Calculated properties

Au2 Co4 Mg1 Mn1 N2 (#139) was studied in HISS, where its DOS within ~0.2 eV of E$_F$ equals 0.281 states/eV per atom, its spin polarization near E$_F$ equals -33.26 % and its maximum spin magnetic moment on a single atom equals 3.630 μB.

Hf1 Mo1 P1 (#189) (on the lattice of HfTiP) was studied in r2SCAN, where its DOS within ~0.2 eV of E$_F$ equals 0.400 states/eV per atom.

Within r2SCAN, Hg3 Se2 Sn1 Te2 (#42) (on the lattice of SnPb3Se2Te2) is found to have a DOS within ~0.2 eV of E$_F$ of 0.286 states/eV per atom.

Within HISS, ordered PtSe$_{1.5}$Te$_{0.5}$ (#156) (-2% uniaxial strain along [1-100]) is found to have a DOS within ~0.2 eV of E$_F$ of 0.102 states/eV per atom.

Within r2SCAN-L, Ag1 Au2 Cu1 In2 (#115) is found to have a DOS within ~0.2 eV of E$_F$ of 0.382 states/eV per atom.

Within PBEsol+SOC, Cr3Si (Fm-3m) (on the lattice of Co3Si) is found to have a DOS within ~0.2 eV of E$_F$ of 0.912 states/eV per atom and a maximum spin magnetic moment on a single atom of 0.015 μB.

Within HSEsol, NbGa3 (I4/mmm) (+1.6% uniaxial strain along [001], other dimensions held) is found to have a DOS within ~0.2 eV of E$_F$ of 0.102 states/eV per atom, a strain energy E$_s$ of 3.608 meV/atom and a σ$_{uniaxial}$ (tensile > 0) of 4.630 GPa.

Within HSE06, MoNbW2C2 (Pm) is found to have a DOS within ~0.2 eV of E$_F$ of 0.347 states/eV per atom.